compound	symmetry	method	remark	E_mix (ref. KYIn2Cl6 and KYIn2I6, both R3) [meV/atom]
Cl3I3In2KY	P1, no. 1	BEEF-vdW	doubtful: the cell and its end members may not have kept one structure	1.330